Computed values

formula; symmetry; theory; remark; formation enthalpy [eV atom⁻¹]
MgZrO3; R-3c; DFT-PBEsol; -; -3.1
Sr3La3P3Te2Se; Cm; optB88-vdW; doubtful: it includes the strain energy of another functional's geometry; -1.8
HfTiMoCu; F-43m; DFT-PBEsol; -; -0.1
HfAg2In; F-43m; PET-OMAD-S (machine-learned potential); -; 0.0
K2Ag2SeTe; P-6m2; DFT-HSE06; doubtful: it includes the strain energy of another functional's geometry; -0.8
ScHfC2; P63/mmc; DFT-r2SCAN; -; -0.7
TaNb5; Cmmm; DFT-HSE06; doubtful: it includes the strain energy of another functional's geometry; 0.0
Ca3MgC4N8; R-3m; DFT-PBEsol; -; -0.9
La7Tl; Fm-3m; SevenNet-0 (machine-learned potential); -; -0.1
TaNi4; I4/m; rev-vdW-DF2; -; -0.3
CaGa2Sb2O7; R32; OFR2; -; -1.9
ZrTiGeSi3; C2; PET-OMat-S (machine-learned potential); -; -0.5
Au2InSn7; P1; PET-OMat-S (machine-learned potential); -; -0.1
Y6Ge3Se2S; C2/m; WC; doubtful: it includes the strain energy of another functional's geometry; -1.5
AgHg2GaSe4; I-42m; BEEF-vdW; -; -0.3
Ti2Bi5O12; C2/m; DFT-HSE06; -; -1.7